With r²SCAN+rVV10, we obtain for MgIn2SnAs4 in I-42m a κ$_{ph}$,a (300 K, r2SCAN BTE) of 12.66 W/mK, a lattice contribution to the thermal conductivity along b at 300 K (Boltzmann transport, r2SCAN meta-GGA) of 12.66 W/mK, a c-axis lattice thermal conductivity at 300 K from the Boltzmann transport equation with r2SCAN of 12.52 W/mK, a phonon MFP at 50% of cumulative κ$_{L}$ at 300 K from the Boltzmann transport equation with r2SCAN of 275.3 nm, an isotropic average of the lattice thermal conductivity tensor at 300 K without isotopic disorder (phonon Boltzmann equation, r2SCAN meta-GGA) of 12.71 W/mK and a proportion of heat-carrying phonon scattering due to four-phonon interactions in an r2SCAN BTE calculation at 300 K of 13.8 %.
Calculations on NaBa2O in Cmme with r2SCAN yield an optical transmission window width above the lowest-energy plasmon of 0.68 eV, a bandwidth of hyperbolic dispersion of 0.00 eV, a chroma C* of 20, a L* value of 73, a colour coordinate a* of 6 and a b* (yellowness/blueness) of 19.
Calculations on Co$_{3}$Ga$_{4}$Li in Pmmm, #47 with r²SCAN+DMFT at 600 K with a fixed double counting, paramagnetic, with an assumed rate for phonons (remark: with mostly assumed scattering) yield a dc resistivity ρ at T = 600 K (DMFT) of 57.5 μΩ·cm and a thermopower S (DMFT, PM phase, 600 K) of -7 uV/K.
Calculations on the (10$\bar{1}$2) Ga$_{2}$Li$_{3}$Mg surface in P6$_{3}$/mmc, #194 with r2SCAN yield a specific surface energy of 0.74 J m-2.
With Meep, on r²SCAN, we obtain for NbPt$_{3}$Ta$_{2}$ in Pmma, #51 a wire-grid PER at 365 nm of 30.7 dB and an optical transmission through the wire-grid polarizer (WGP) at 365 nm of 65 %.
Calculations on CdCu$_{2}$S$_{3}$SeSi in Cm, #8 with Boltzmann equation in r²SCAN yield a coherence fraction κ$_{C}$/(κ$_{P}$ + κ$_{C}$) at 300 K from r2SCAN BTE calculations of 2.72 %, a max-to-min anisotropy ratio of the phonon thermal conductivity at 300 K from r²SCAN BTE calculations of 1.52, a lattice thermal conductivity along the least conductive direction at 300 K (BTE, r2SCAN) of 2.92 W/mK, a mean phonon Γ/ω at 300 K (r2SCAN BTE) of 3.27 % and a BTE-calculated mean phonon thermal conductivity κ$_{ph}$ at 300 K using the r²SCAN functional of 3.88 W/mK.
With r²SCANh, we obtain for Bi$_{2}$O$_{21}$S$_{6}$ in P$\bar{1}$, #2 (remark: without LO-TO splitting) a maximum zone-center phonon frequency (no LO-TO splitting) of 1417 cm⁻¹.
With r2SCAN, we obtain for CoRuSc$_{4}$ in I422, #97 a maximum local moment m$_{max}$ of 0.70 Bohr magnetons, a spontaneous magnetization of 0.00 T, an abs(P(E$_{F}$)) of 0.00 % and a min(E$_{non}$-FM) − E$_{FM}$ of -4 meV per magnetic atom.
With r²SCAN+DMFT at 600 K with a fixed double counting, we obtain for C15 Co$_{2}$Hf in Fd$\bar{3}$m, #227 (remark: with mostly assumed scattering) a κ$_{el}$ (DMFT, PM phase, T = 600 K) of 26.9 W/mK.
With r2SCAN, we obtain for the (1 0 0) face of Sr$_{2}$IrO$_{4}$ (distrontium iridium tetroxide) in I4/mmm, #139 an electron work function of 3.80 eV.
With r2SCAN, we obtain for BiSbSc$_{2}$ in R$\bar{3}$m, #166 a volumetric mass density of 6.65 g cm⁻³, a formation energy with respect to competing phases of 9 meV per atom, an atomization energy per atom of 4.20 eV per atom and a N(E$_{F}$) of 0.15 per eV per atom.
Calculations on Ti2SiO6 in P-31m with B3LYP yield a formation energy of -2.92 eV per atom.